Calculated properties

Task: estimate the r2SCAN+rVV10 result for Cs3CeEr2S6 in C2/m.
Answer: total magnetization excluding the 4f moments of erbium 0.00 μB per formula unit

Q: What does r2SCAN+rVV10 give for Br₂ErGdO₂ in P4mm, no. 99?
A: The total magnetization excluding the 4f moments of erbium is 0.00 μB per formula unit.